Calculated properties

* SrTiO₃–SrSnO₃ heterointerface grown on LaAl₀.₂₅Sc₀.₇₅O₃(001): a dielectric-dependent hybrid with spin–orbit coupling valence band offset ΔEv (positive if lower in SrSnO₃) 1.03 eV, theoretical band gap of SrTiO₃ 3.37 eV, theoretical band gap of SrSnO₃ 4.54 eV
* InAlN (In fraction 0.3125)–InAlN (In fraction 0.125) heterointerface grown on GaN(10−10): HSE06 with spin–orbit coupling conduction band offset ΔEc (positive if lower in In₀.₃₁₂₅Al₀.₆₈₇₅N) 0.699 eV, theoretical band gap of In₀.₃₁₂₅Al₀.₆₈₇₅N 3.02 eV, theoretical band gap of In₀.₁₂₅Al₀.₈₇₅N 4.14 eV
* La₃Mg deposited on a-Al₂O₃: DFT (r2SCAN) (remark: a learned potential made the glass; this method failed a lab check: effective work function on HfO₂) eWF 3.35 eV
* ZrS₃(001)/WO₃(001) junction: r2SCAN+rVV10 with HSE06 band edges valence band offset ΔEv (positive if lower in WO₃) 1.74 eV, conduction band offset ΔEc (positive if lower in WO₃) 2.04 eV